crystal & system & functional & remark & q for E$_{VBM}$ ≤ E$_F$ ≤ E$_{CBM}$ in a-InGaZn$_4$O$_7$ [e] \\
\hline
Ga_i point defect near the interface of a-HfO$_2$ on a-InGaZn$_4$O$_7$ & 5.0 Å into the amorphous HfO2 from interface 1, bonded to 6 O at charge +3 & r2SCAN meta-GGA & one site in one model; shallow levels aren't counted & 3 \\